Calculated properties

At the HSE06 level, Pt2Pd6AsP [Cm] (remark: doubtful: it includes the strain energy of another functional's geometry) shows a ΔH_mix relative to PtPd3P (C2/m) and PtPd3As (C2/m) of 3.881 meV atom⁻¹.